According to r²SCAN, Zn₄GeSiO₈ (space group I-4) (remark: doubtful: it includes the strain energy of another functional's geometry) has a formation energy of -2.01 eV/atom.

At the SevenNet-0 (machine-learned potential) level, GeHfO₄ (space group P-3m1) (ordered P3m1 structure with 38% unlike-atom pairs) shows a formation energy of -2.43 eV/atom.

According to GGA-PBEsol, Ge₂SSe (space group P2₁/c) (remark: doubtful: it includes the strain energy of another functional's geometry) has a formation energy of -0.26 eV/atom.

According to GGA-PBEsol, TaGe₂ (space group Fddd) has a formation energy of -0.28 eV/atom.